Calculated properties

- Tl2TcClF5 (space group I4mm): DFT-r2SCAN avg. Bader vol. (Tl) 29.5 Å3, avg. Bader vol. (Tc) 10.4 Å3, avg. Bader vol. (Cl) 26.3 Å3, avg. Bader vol. (F) 15.5 Å3
- orthorhombic Ru6V5Ti (space group Immm, No. 71): DFT-r2SCAN mean atomic volume 13.6 A^3/atom
- monoclinic TaBaRbO4 (space group P21/m, No. 11): r²SCAN with spin–orbit coupling spin-splitting energy ΔE (VB) 0.00 meV, valence-band spin-splitting strength αv 0.00 eV Å, spin-splitting energy ΔE (CB) 0.00 meV, conduction-band spin-splitting constant α 0.00 eV Å
- orthorhombic NbAgK2S4 (space group Fddd, No. 70): r²SCAN+rVV10 E_hull 37 meV/atom, crystal binding energy relative to isolated atoms 4.14 eV/atom, D_calc 3.08 g/cm3
- tetragonal AgCu3Y2Ge4 (space group P-4m2, No. 115): DFT-r2SCAN Re(ε) at 633 nm -1.5, ε2 at 633 nm 20
- CoFeO(PO4) (space group Pnma): r²SCAN+U ΔE to next VB (same spin) 0.00 eV
- tetragonal FeCuYRaO5 (space group P4mm, No. 99): r²SCAN+U shifted to the HSE06 gap direct absorption onset at α = 1 μm⁻¹ 3.19 eV, calculated absorption onset relative to the band gap 0.57 eV, direct absorption onset at α = 10 μm⁻¹ 3.22 eV, direct optical absorption coefficient α at λ = 589 nm 0.00 per μm, maximum theoretical PV efficiency for a 0.5-micrometer-thick absorber (direct absorption only) 2.3 %
- monoclinic V3Ba2F10 (space group C2/m, No. 12): r²SCAN+U calculated direct gap Eg^dir 3.06 eV